First-principles data

zirconium tin sulfide (ZrSnS4) (P2/m) / PET-OMat-S+D3(BJ) (machine-learned potential) / lowest zone-centre optic mode frequency (negative when imaginary): 50.03 cm⁻¹
TaNb2CN2 (Imm2) / PET-OMat-S (machine-learned potential) / lowest zone-centre optic mode frequency (negative when imaginary): 112.2 cm⁻¹
Sb4S3Se3 (Pm) / PET-MAD-S 1.6+D3(BJ) (machine-learned potential) / lowest zone-centre optic mode frequency (negative when imaginary): 22.11 cm⁻¹
Li4PCl (R-3m) / DFT-PBEsol (remark: doubtful) / lowest zone-centre optic mode frequency (negative when imaginary): 53.42 cm⁻¹
ordered InP0.5Sb0.5 (R-3m) / PET-OMAD-S (machine-learned potential) / lowest zone-centre optic mode frequency (negative when imaginary): 71.93 cm⁻¹
In3Ga2As3Sb2 (R3m) / PET-OMat-S+D3(BJ) (machine-learned potential) / lowest zone-centre optic mode frequency (negative when imaginary): 25.44 cm⁻¹
NiCuSi (F-43m) / revPBE / lowest zone-centre optic mode frequency (negative when imaginary): 202.1 cm⁻¹
strontium hafnium ruthenium oxide (Sr2HfRuO6) (I4/m) / DFT-PBEsol / lowest zone-centre optic mode frequency (negative when imaginary): -35.80 cm⁻¹